Simulation summary

When ML SnSe2 on a Bi (0001) electrode is calculated with r2SCAN+rVV10 with HSE06 band edges (remark: this method failed a lab check: a barrier's change between two contacts, against spectra), the n-type SBH is 0.104 eV and the p-type SBH is 1.33 eV. When ML MoS2 on a Zr (10-10) electrode is calculated with r2SCAN+rVV10 with HSE06 band edges (remark: the sheet didn't stay whole; this method failed a lab check: a barrier's change between two contacts, against spectra), the n-type SBH is 0.847 eV and the p-type SBH is 1.23 eV. When In2Se3 (10-10)/Sr3SiO (100) is calculated with r2SCAN+rVV10 with HSE06 band edges, the band offset VBM(In2Se3) − VBM(Sr3SiO) is -1.82 eV and the band offset CBM(In2Se3) − CBM(Sr3SiO) is -0.639 eV. When an Au (111) contact to Na2O (111), fit 2 is calculated with r2SCAN+rVV10 with HSE06 band edges (remark: this method failed a lab check: a barrier's change between two metals on one substrate), the n-type SBH is 2.63 eV and the p-type SBH is 0.967 eV.